crystal, case, method, remark, transition-state energy relative to the gas-phase reactant [eV]
CH₃CH₂OH* → CH₃CHOH* + H* on Ru(0001) at a DMPD precoverage of 1.3 nm⁻², "1.59 nm² cell, dmpd: 2,4-dimethylpentadienyl", optB88-vdW//rev-vdW-DF2, the same calculation in rev-vdW-DF2 missed its lab check on clean surfaces' barriers; any barrier to entering the layer is left out, 0.03
HCOOH(a) → HCO(a) + OH(a) on Mo(110) precovered with 7.1 × 10¹⁴ CO/cm², 1.12 nm² surface supercell, r2SCAN+rVV10//rev-vdW-DF2, the same calculation in rev-vdW-DF2 missed its lab check on clean surfaces' barriers; any barrier to entering the layer is left out, -1.15